Calculated properties

[r²SCAN] SiO2 on Si(001), Si dangling bond (backed by three Si, a model of the Pb1 centre) with added S near the interface, 0.7 Å into the Si from interface 2 (remark: one site in one model; shallow levels aren't counted; a lower structure may be missing; the passivant also bonds to other atoms): equilibrium trap charge state with E_F at E_v of Si = 1 e, stable charge state at the Si CBM = -1 e
[HSE] Si dangling bond (two Si and one O back bonds) near the interface of La-doped HfO2/SiO2/Si(001), 0.4 Å above the lower Si(001)/SiO2 interface, in the Si, interface 4 (remark: one site in one model; shallow levels aren't counted): equilibrium trap charge state with E_F at E_v of Si = 1 e, stable charge state at the Si CBM = 0.00 e
[HSE] a Si vacancy near the interface of Si3N4 on Si(001), 9.3 Å into the Si from interface 2, at a site bonded to 4 Si (remark: one site in one model; shallow levels aren't counted; a nearby site is lower; a lower state of another sort isn't counted; the defect moves or rebonds away from this site): equilibrium trap charge state with E_F at E_v of Si = 2 e, stable charge state at the Si CBM = -2 e
[HSE] O vacancy near the interface of Hf0.5Zr0.5O2/SiO2 on Si(001), 1.7 Å into the amorphous SiO2 from interface 3, the second interface of SiO2 with Hf0.5Zr0.5O2, at a site bonded to 2 Si (remark: one site in one model; shallow levels aren't counted): equilibrium trap charge state with E_F at E_v of Si = 2 e, stable charge state at the Si CBM = 0.00 e
[r²SCAN] interstitial H atom near the interface of a Si4O5N2 layer on Si(001), 8.2 Å into the Si from interface 2, bonded to 2 Si at charge +1, bonded to 1 Si at charge -1 (remark: one site in one model; shallow levels aren't counted): equilibrium trap charge state with E_F at E_v of Si = 1 e, stable charge state at the Si CBM = -1 e
[HISS] an O vacancy near the interface of Al2O3 on Si(001), 6.7 Å into the amorphous Al2O3 from interface 1, the upper (001) face of Si against Al2O3, at a site bonded to 3 Al (remark: one site in one model; shallow levels aren't counted; includes a wider rearrangement of the stack; a lower structure may be missing): equilibrium trap charge state with E_F at E_v of Si = 2 e, stable charge state at the Si CBM = 0.00 e
[HISS] threefold-coordinated Si atom with one dangling bond and three Si neighbours, near the interface between HfO2 and Si(001), 0.7 Å above the lower Si(001)/HfO2 interface, in the Si, interface 2 (remark: one site in one model; shallow levels aren't counted): equilibrium trap charge state with E_F at E_v of Si = 1 e, stable charge state at the Si CBM = -1 e